Computed values

An O atom (bonded to 2 In, 1 Ga and 1 Zn at 1.89 to 2.29 Å) in glassy InGaZnO4 (defect-free, quenched sample 7) was studied in r2SCAN with semicore states (remark: such values missed their lab check; a learned potential made the glass), where its ¹⁷O C_Q equals 2.89 MHz.